DFT results

Formula & Case & Method & Remark & log10 of the Ru(0001)/SiOCH uptake rate ratio at 150 °C & log10 of the Ru(0001)/SiOCH uptake rate ratio at 250 °C & log10 of the Ru(0001)/SiOCH uptake rate ratio at 350 °C \\
\hline
uncovered Ru(0001) compared with a SiOCH surrogate, methylated amorphous SiO2 carrying 2.8 Si-bound CH3 and 1.4 OH per nm² & initial uptake of RuO4 after the inhibitor trimethylamine (100 Pa; a layer with a one-molecule gap in each cell wherever it stays), precursor at 10 Pa & transition-state theory on rev-vdW-DF2//r2SCAN+rVV10 (no better than guessing on published processes) & this method missed its lab check on sticking probabilities; first steps on ideal surfaces, not a film's selectivity; one patch of a glass that a learned potential made; the slab may have a lower form; this approach missed its lab check on selectivity; uptake on Ru(0001) may be too high; uptake on SiOCH may be too low & 13.8 & 11.9 & 10.6 \\